Computed values

When intermetallic Co2FeNi (Pmm2) is calculated with BEEF-vdW, the total magnetic moment per atom is 1.60 μB per atom.
We ran HSE on intermetallic Fe2Co3Ni2 (C2/m) and found that its total magnetic moment per atom is 1.93 μB per atom.